Computed values

aqueous cleavage of the In-O bond of In(OH)2(H2O)-OZn(OH)(H2O)2 (a cluster model of an oxide of In, Ga, Zn or Sn, such as IGZO or ITO) by HF2⁻, microsolvated by 3 extra waters, 1 mol/L etchant, metal binds the entering ligand first by LC-ωPBE-D3(BJ)/SMD//B3LYP-D4 (remark: this method missed its lab check; includes the metal's uptake of water; the metal may hold too few waters; forms with a further bridge, which can be much lower, were left out) => free energy of the pre-reaction complex with respect to the isolated reactants at 25 °C -14.3 kJ/mol, G(TS1) − G(separated reactants) for In–F formation at 25 °C 7.8 kJ/mol, free energy of intermediate 1 (bond not yet cleaved, new ligand other than water bound to the metal) at 25 °C with respect to the separated reactants -30.3 kJ/mol, Gibbs free energy of TS2 (In–F bond formation) relative to the separated reactants at 25 °C -8.6 kJ/mol, Gibbs energy of the 2nd intermediate with respect to the infinitely separated reactants at 25 °C (bond retained, new group other than water coordinated to the metal) -40.2 kJ/mol, TS3 Gibbs energy vs. free reactants (2 H transfers, 25 °C) -10.3 kJ/mol
H3O⁺-mediated hydrolysis of the Si–C bond of the SiC or SiCO model cluster Si(OH)3-CH2SiH3 in water, 1 further explicit water, etchant at 1 mol/L, dissociative path by r2SCAN-D4/SMD//B3LYP-D4 (remark: this method missed its lab check; with so few waters the separated reactants lie too high, so the etchant seems too reactive) => free energy of the pre-reaction complex with respect to the isolated reactants at 25 °C 19.2 kJ/mol, G(TS1) − G(separated reactants) for H transfer at 25 °C 139.7 kJ/mol, Gibbs free energy of the first intermediate (bond intact) relative to the separated reactants at 25 °C 115.3 kJ/mol, ΔG(INT2) vs. separated reactants (bond broken, site left vacant, 25 °C) 89.2 kJ/mol, relative Gibbs energy of the post-reaction complex (25 °C, separated reactants as zero) -33.4 kJ/mol
aqueous cleavage of the Hf-O bond of HfF3-OSi(OH)3 (a cluster model of a silicate of Hf) by water, hydrolysis in pure water, 3 additional explicit water molecules by r2SCAN-D4/SMD//B3LYP-D4 (remark: this method missed its lab check; includes the metal's uptake of water; the metal may hold too few waters; forms with a further bridge, which can be much lower, were left out) => free energy of the pre-reaction complex with respect to the isolated reactants at 25 °C -90.9 kJ/mol, relative Gibbs energy of the post-reaction complex (25 °C, separated reactants as zero) -64.5 kJ/mol
Ge-H hydrolysis of GeH(GeH3)2-H by H2O (Ge cluster model, aqueous), no further explicit waters, etchant at 1 mol/L, direct path with no adduct by ωB97M-V/C-PCM//B3LYP-D4 (remark: this method missed its lab check) => free energy of the pre-reaction complex with respect to the isolated reactants at 25 °C 20.7 kJ/mol, ΔG(separated reactants → TS) at 25 °C for Ge–H rupture accompanied by Ge–O formation and H transfer 212.8 kJ/mol, relative Gibbs energy of the post-reaction complex (25 °C, separated reactants as zero) 21.5 kJ/mol